{"compound": "CoPtNi2Si4", "space_group": "Pm", "method": "WC", "remark": "doubtful: it includes the strain energy of another functional's geometry", "heat of formation [eV atom⁻¹]": -0.62}
{"compound": "Li2MnCoP2", "space_group": "P-4m2, tetragonal", "system": "biaxially strained by +1% in the (001) plane", "method": "GGA-PBE", "out-of-plane strain normal to (001) [%]": -0.781}
{"compound": "HfZrC2", "space_group": "P4/mmm", "method": "r2SCAN meta-GGA", "c33 [GPa]": 502.4, "c44 [GPa]": 177.1, "Hill-averaged Poisson ratio": 0.196, "longitudinal wave velocity of the polycrystalline aggregate [km/s]": 7.133, "vt (polycrystal) [km/s]": 4.385, "Debye temperature (elastic) [K]": 616.6}
{"compound": "zinc-blende NbN", "space_group": "F-43m", "method": "PET-OMAD-S (machine-learned potential)", "energy relative to the rock-salt phase [meV/atom]": 319.7}